Calculated properties

## wurtzite aluminum nitride, Zr incorporated on the Al sublattice adjacent to C incorporated on the N sublattice, charge +1, spin 1/2, about C3v symmetry, nucleus: Al with 4 N at 1.89 Å, 4.26 Å from the atom with the most spin, mean of 6 alike
HSE06 results
remark: the isotropic part lacks core polarization
²⁷Al principal hyperfine constant A_ii (smallest in magnitude): -0.27 MHz
²⁷Al principal hyperfine constant A_ii (middle in magnitude): -0.56 MHz
principal ²⁷Al hyperfine coupling of largest magnitude: 1.19 MHz